Compound, Space group, Case, Functional, Remark, Result
trigonal NiBiTe (nickel bismuth telluride), P3m1, "Sb incorporated on the Bi sublattice (Sb(Bi)), 1/9 substitution", hybrid DFT (HSE06), -, substitution energy E_sub -0.1 eV
monoclinic intermetallic Ba2Au6Tl3In3, Pm, -, hybrid DFT (HSE06), -, theoretical VBM–CBM gap 0.0 eV
rhombohedral Sc2CS, R-3m, -, DFT (PBEsol), -, theoretical VBM–CBM gap 0.0 eV
orthorhombic ScHfGe4 (scandium hafnium germanide), Amm2, -, DFT (r2SCAN), -, a-axis lattice constant 3.755 Å; unit-cell parameter b 3.811 Å; c 15.15 Å; density 7.875 g cm⁻³; mean distance to the closest neighbouring atom 2.664 Å; smallest interatomic separation 2.541 Å
tetragonal Rb2MnF5 (rubidium manganese fluoride), P4/mmm, "neutral H in an interstitial position (H(i)), 32 atoms/cell", DFT (PBEsol), doubtful, total magnetization of the cell 0.006 μB; largest single-site spin moment (m_max) 3.679 μB
La9InAl2, P4/mmm, -, DFT (PBEsol), -, N(E) within ~0.4 eV of EF 1.179 states/eV per atom
cubic Ba4ScBi3O12 (barium scandium bismuth oxide), Im-3m, "neutral Ba vacancy defect (Vac(Ba)), 40 atoms/cell", DFT (r2SCAN), -, mean radial displacement of the defect's first coordination shell (positive outward) 0.150 Å; maximum displacement of a host atom from its unrelaxed position 0.159 Å
triclinic GaAl2N2As, P1, "neutral Cu in an interstitial position (Cu(i)), 24 atoms/cell", DFT (PBEsol), -, N(E) within ~0.4 eV of EF 0.128 states/eV per atom
orthorhombic ordered Cd0.5Zn0.5Se, Pmn21, "neutral Se vacancy defect (Vac(Se)) (next to 3 Cd and 1 Zn), 32 atoms/cell", DFT (r2SCAN), -, mean radial displacement of the defect's first coordination shell (positive outward) -0.320 Å; maximum displacement of a host atom from its unrelaxed position 0.684 Å
monoclinic Tc2P3 (technetium phosphide), C2/m, -, r2SCAN+rVV10, -, N(E) within ~0.4 eV of EF 0.290 states/eV per atom
K3NbO2S2, Fmm2, "(110) surface, 13.7 Å film", hybrid DFT (HSE06), -, theoretical VBM–CBM gap 3.9 eV
tetragonal ordered Sn0.75Si0.25O2, P-4m2, -, DFT (r2SCAN), -, theoretical VBM–CBM gap 2.9 eV
cubic intermetallic TiNbCo6, Fm-3m, "Hf incorporated on the Ti sublattice (Hf(Ti)), 1/4 substitution", hybrid DFT (HSE06), doubtful: it includes the strain energy of another functional's geometry, substitution energy E_sub 0.2 eV
TiV2Mo, F-43m, -, DFT (r2SCAN), -, a-axis lattice constant 6.153 Å
A15 V3Pd, -, "Hf incorporated on the vanadium sublattice (Hf(V)), 1/24 substitution", DFT (r2SCAN), -, a-axis lattice constant 4.810 Å; average distance from the dopant site to its 14 nearest neighbors 2.856 Å; volume change per atom 1.822 %
Sr2HgGe, Fm-3m, "neutral Sr vacancy, 32-atom cell", DFT (r2SCAN), -, mean radial displacement of the defect's first coordination shell (positive outward) -0.636 Å; maximum displacement of a host atom from its unrelaxed position 1.176 Å
monoclinic BAl4PSb2As2, Pm, -, hybrid DFT (HSE06), doubtful: it includes the strain energy of another functional's geometry, formation energy per atom -0.2 eV per atom
trigonal intermetallic Ru5Co, P-3m1, "Ni incorporated on the Co sublattice (Ni(Co)), with 16.7% nickel", r2SCAN-L, doubtful, total magnetization of the cell 6.475 μB
orthorhombic ordered Cd0.5Zn0.5Te, Pmc21, "(110) surface plane, d_slab = 3.8 Å", PET-OMAD-S (machine-learned potential), -, γ_surf 0.2 J/m²
monoclinic CaCr2O6 (calcium chromium oxide), C2/m, -, PET-OMat-S (machine-learned potential), -, bulk elastic modulus 45 GPa
monoclinic ordered ZrTa0.5Nb0.5Se2Te2, C2/m, -, r2SCAN+D3(BJ), -, N(E) within ~0.4 eV of EF 0.394 states/eV per atom; energy relative to the composition-weighted average of ZrTaSe2Te2 and ZrNbSe2Te2 in their P-3m1 forms -0.884 meV per atom
kesterite-type copper zinc tin sulfide, -, "Pt incorporated on the Zn sublattice (Pt(Zn)), 1/4 substitution", r2SCAN+rVV10, "doubtful: the moment doesn't fit the electron count, so bands are partly filled on this k-mesh", total magnetization of the cell 0.594 μB; largest single-site spin moment (m_max) 0.181 μB
HfTi2Ni2Si3, Pm, "Mn substituting for Ni (5-fold site), 1 in 8", DFT (PBEsol), -, N(E) within ~0.4 eV of EF 0.816 states/eV per atom
monoclinic SrGe2O5, C2/c, "Ga incorporated on the Ge sublattice (Ga(Ge)) (6-fold site), 1/8 substitution", DFT-LDA, -, total magnetization of the cell 1 μB; largest single-site spin moment (m_max) 0.271 μB